DFT results

Within DD-PBE0 on HSE06 geometries, a substitutional Os impurity at the Mg site (Os_Mg) in periclase (magnesium oxide) (charge -1, spin 1/2, about D4h symmetry, nucleus: Mg with 6 O at 2.07 to 2.16 Å, 2.94 Å from the atom with the most spin, mean of 8 alike) is found to have a quadrupole coupling eQVzz/h of ²⁵Mg of 2.64 MHz and a net spin on the atom (in its Voronoi cell) of 0.001 electrons.
A substitutional Ca impurity at the Al site paired with a substitutional Mg impurity at the Al site (Ca_Al–Mg_Al) in wurtzite aluminum nitride (space group P63mc, hexagonal) (charge +1, spin 3/2, about Cs symmetry, nucleus: Mg with 4 N at 1.98 to 2.11 Å, part of the defect, 2.11 Å from the atom with the most spin) was studied in PBEsol on HSE06 geometries (remark: a state with opposed spins is lower; the ground state is unsure), where its quadrupole coupling eQVzz/h of ²⁵Mg equals 12.2 MHz and its net spin on the atom (in its Voronoi cell) equals 0.009 electrons.
Within r²SCAN on HSE06 geometries, a substitutional Mg impurity at the Si site paired with K in an interstitial position (Mg_Si–K_i) in α-quartz silica (space group P3221, trigonal) (charge 0, spin 1/2, about C1 symmetry, nucleus: Mg with 4 O at 1.82 to 2.03 Å, part of the defect, 1.88 Å from the atom with the most spin) (remark: HSE06, which gave the structure, may spread the hole too far) is found to have a quadrupole coupling eQVzz/h of ²⁵Mg of 21.6 MHz and a net spin on the atom (in its Voronoi cell) of -0.007 electrons.
Within PBEsol on HSE06 geometries, a substitutional Ge impurity at the Zr site paired with a substitutional Mg impurity at the Zr site (Ge_Zr–Mg_Zr) in monoclinic zirconia (space group P21/c, monoclinic) (charge -1, spin 1/2, about C1 symmetry, nucleus: Mg with 6 O at 2.07 to 2.32 Å, part of the defect, 2.91 Å from the atom with the most spin) (remark: this charge is never the stable one) is found to have a quadrupole coupling eQVzz/h of ²⁵Mg of 7.76 MHz and a net spin on the atom (in its Voronoi cell) of 0.003 electrons.
Within HSE06, a substitutional Mg impurity at the Si site paired with antisite Si on the C sublattice (Mg_Si–Si_C) in 4H-silicon carbide (4H polytype, charge +3, spin 1/2, on the quasi-cubic site of C and the quasi-cubic site of Si, about Cs symmetry, nucleus: Mg with 3 C at 2.15 to 2.52 Å and 3 Si at 2.37 to 2.39 Å, part of the defect, 2.37 Å from the atom with the most spin) (remark: the sign means little, as η is near 1) is found to have a quadrupole coupling eQVzz/h of ²⁵Mg of -17.1 MHz and a field-gradient asymmetry η of 0.98.
Within DD-PBE0 on HSE06 geometries, a substitutional Mg impurity at the Al site paired with a substitutional Mg impurity at the Al site (Mg_Al–Mg_Al) in α-alumina (charge 0, spin 1, about Ci symmetry, nucleus: Mg with 6 O at 1.90 to 2.25 Å, part of the defect, 2.01 Å from the atom with the most spin, mean of 2 alike) is found to have a quadrupole coupling eQVzz/h of ²⁵Mg of -8.32 MHz and a net spin on the atom (in its Voronoi cell) of 0.003 electrons.
A substitutional In impurity at the Ga site paired with a substitutional Mg impurity at the Ga site (In_Ga–Mg_Ga) in monoclinic gallium oxide (charge 0, spin 1/2, on the Ga site with 6 O at a mean 2.00 Å and the Ga site with 6 O at a mean 2.00 Å, about C1 symmetry, nucleus: Mg with 6 O at 1.97 to 2.16 Å, part of the defect, 2.13 Å from the atom with the most spin) was studied in HSE06, where its quadrupole coupling eQVzz/h of ²⁵Mg equals 6.86 MHz, its field-gradient asymmetry η equals 0.84, its net spin on the atom (in its Voronoi cell) equals -0.004 electrons, its net s spin on the atom (in its PAW sphere) equals -0.001 electrons and its net p spin on the atom (in its PAW sphere) equals -0.001 electrons.
B on N's site next to Mg on B's site in h-BN (space group P63/mmc) (at the measured lattice, charge 0, spin 1/2, about C1 symmetry, nucleus: Mg with 3 N at 1.92 to 2.15 Å, part of the defect, 2.28 Å from the atom with the most spin) was studied in DD-PBE0 on HSE06 geometries, where its quadrupole coupling eQVzz/h of ²⁵Mg equals 19.8 MHz and its net spin on the atom (in its Voronoi cell) equals 0.074 electrons.
A substitutional F impurity at the O site paired with a substitutional Mg impurity at the Hf site (F_O–Mg_Hf) in monoclinic hafnium oxide (space group P21/c, monoclinic) (charge 0, spin 1/2, on the O site with 3 Hf at a mean 2.08 Å, about C1 symmetry, nucleus: Mg with 1 F at 2.07 Å and 6 O at 2.13 to 2.40 Å, part of the defect, 2.17 Å from the atom with the most spin) was studied in HSE06 (remark: this charge is never the stable one), where its quadrupole coupling eQVzz/h of ²⁵Mg equals -4.89 MHz, its field-gradient asymmetry η equals 0.71, its net spin on the atom (in its Voronoi cell) equals -0.003 electrons, its net s spin on the atom (in its PAW sphere) equals -0.001 electrons and its net p spin on the atom (in its PAW sphere) equals -0.001 electrons.
Within PBEsol on HSE06 geometries, a substitutional Hf impurity at the In site paired with a substitutional Mg impurity at the In site (Hf_In–Mg_In) in c-indium oxide (charge +1, spin 1/2, on the In site with 6 O at a mean 2.18 Å and the In site with 6 O at a mean 2.19 Å, about C1 symmetry, nucleus: Mg with 6 O at 2.12 to 2.20 Å, part of the defect, 2.18 Å from the atom with the most spin) is found to have a quadrupole coupling eQVzz/h of ²⁵Mg of 5.52 MHz and a net spin on the atom (in its Voronoi cell) of -0.003 electrons.